First-principles data

Compound & Symmetry & Theory & DOS within ~0.2 eV of EF [states/eV per atom] & Average Fermi velocity [10⁵ m/s] \\
\hline
In & I4/mmm & r2SCAN & 0.424 & 15.76 \\